Calculated properties

hydrogen interstitial (H_i) in low-density amorphous InGaZnO4, density 5.53 g/cc (168-atom sample no. 5) was studied in HSE06 + transition-state theory with r2SCAN prefactors (remark: a learned potential made the glass; the activation energy is too high, to judge by measurements), where its log10 D_eff [cm²/s] (T = 100 °C, E_F = CBM, trapping at q = -1) equals -21.4, its log10 D_eff [cm²/s] (T = 200 °C, E_F = CBM, trapping at q = -1) equals -17.2, its log10 D_eff [cm²/s] (T = 300 °C, E_F = CBM, trapping at q = -1) equals -14.5 and its log10 D_eff [cm²/s] (T = 400 °C, E_F = CBM, trapping at q = -1) equals -12.6.